Simulation summary

## hexagonal PbTiN2 [P-6m2]
PBE results
enthalpy of formation: 0.21 eV/atom

## monoclinic InAl2AsBi2 [Cm]
r²SCAN+D4 results
enthalpy of formation: -0.14 eV/atom

## orthorhombic La3GeN3O2 [Fmm2]
r2SCAN results
enthalpy of formation: -2.08 eV/atom

## wurtzite GaAs
LDA results
enthalpy of formation: -0.31 eV/atom
experimental value: GaAs (F-43m): formation enthalpy -17 kcal/mol (298 K)

## rhombohedral Ca3P2O8 [R-3m]
MACE-MPA-0 (machine-learned potential) results
enthalpy of formation: -3.03 eV/atom
experimental value: Ca3P2O8 (whitlockite, R3c): formation enthalpy -4097.2 kJ/mol (298 K)

## SiGe [P-3m1]
MACE-MPA-0 (machine-learned potential) results
enthalpy of formation: 0.02 eV/atom

## tetragonal TaZr2W4Al [P4/mmm]
PBEsol results
remark: doubtful: it includes the strain energy of another functional's geometry
enthalpy of formation: 0.18 eV/atom

## hexagonal Y2TlP3 [P-6m2]
PET-OMAD-S (machine-learned potential) results
enthalpy of formation: -0.80 eV/atom